La₈RuZn₂ in No. 12 / r2SCAN / mean Bader atomic volume of lanthanum: 30.5 Å³ / mean Bader atomic volume of ruthenium: 32.5 Å³ / mean Bader atomic volume of zinc: 31.8 Å³
Ag₃UI₂Br₆ in No. 12 / r²SCAN+U / electron effective mass along b: 3.8 m₀ / m_e* at 2° from c: 26 m₀
Y₂OTe₂ in No. 72 / r2SCAN / band gap E_g neglecting spin-orbit coupling (r2SCAN): 0.22 eV
Cu2HgSiS4 in Pmn21 / r2SCAN / hole effective mass along a: 0.60 m₀ / m*_h,∥c: 1.9 m₀ / effective mass of holes in the b direction: 2.4 m₀
YNiSn₂ in No. 63 / r2SCAN / DOS(E_F): 0.41 per eV per atom
CsPdUS3 in Cmcm / r²SCAN+rVV10 / energy offset ΔE to the next same-spin valence band: 0.00 eV
BaCuO2 in P63/mmc / r²SCAN+U / mean Bader atomic volume of barium: 26.0 Å³ / mean Bader atomic volume of copper: 24.8 Å³ / mean Bader atomic volume of oxygen: 18.6 Å³
Rh7B3 in P63mc / r2SCAN / elastic tensor component C11: 386 GPa / elastic tensor component C12: 201 GPa / elastic tensor component C13: 201 GPa / elastic tensor component C33: 348 GPa / elastic tensor component C44: 47.3 GPa
Ti₃Rh₄Au in No. 166 / r2SCAN / cell volume per atom: 14.8 Å³/atom
Y6Rh5Cu in Cmmm / r2SCAN / elastic shear modulus: 34.4 GPa / Young's modulus: 93.2 GPa / Poisson coefficient: 0.36 / theoretical density: 7.66 g/cm³ / B: 108 GPa / universal anisotropic index: 0.03
Rb₃VO(CO₃)(O₂)₂ in No. 8 / r2SCAN / electron density-of-states effective mass: 8.8 m₀ / N_C (300 K): 6.5e+20 cm^-3 / energy separation to the next conduction band: 0.25 eV / effective hole mass: 33 m₀ / density of states effective mass of holes: 19 m₀ / effective valence band density of states (300 K): 2.1e+21 cm^-3
K₃H₂Br₃ in No. 12 / r²SCAN+rVV10 / enthalpy of formation: -1.45 eV atom⁻¹
La₆GaAl₂ in No. 71 / r2SCAN / nearest-neighbour Al–Al distance: 2.62 Å / nearest-neighbour bond length d(La–Al): 3.16 Å / nearest-neighbour bond length d(La–Ga): 3.25 Å
Ta3PdAg in I4mm / r2SCAN / N_5d(E_F) of Ta in states/(eV·Ta atom): 0.61 / N_4d(E_F) of Pd in states/(eV·Pd atom): 0.18 / N_4d(E_F) of Ag in states/(eV·Ag atom): 0.057
barite-type CaSO₄ / r2SCAN / computed direct-gap volume deformation potential a_V: -6.21 eV / B: 51.0 GPa [observed: CaSO4 (anhydrite, Cmcm): bulk modulus 54 GPa]
Sc₃Rh₃Ga₈ in No. 71 / r2SCAN / DOS(E_F): 0.49 per eV per atom